We ran HSE06-D3(BJ)//r²SCAN+rVV10 on a neutral P atom on As's site in clean InAs(111)B(2×2) slab (1.92 nm² supercell) (remark: r2SCAN+rVV10 missed its lab check) and found that its segregation energy from the fifth atomic layer to an adatom's place (negative if favourable) is 0.11 eV, its ΔE(5 → 1, adatom-bearing site) for segregation between atomic layers (negative if favourable) is 0.01 eV, its E$_{seg}$ (atomic layer 5 → threefold site in layer 1, negative = favorable) is 0.17 eV and its energy of segregation to atomic layer 3 from atomic layer 5 (negative values favor segregation) is -0.07 eV.